PBEsol+DMFT predicts that Mn3Ir3Co3PbSi2 in Imm2 has a largest paramagnetic-state d-shell local moment at long times of 3.414 μB and a max. d-shell μ$_{inst}$ of 3.593 μB. rVV10 predicts that Ge$_2$Te$_3$ in No. 162 has a density of states within about 0.2 eV of the Fermi energy of 0.509 states/eV per atom.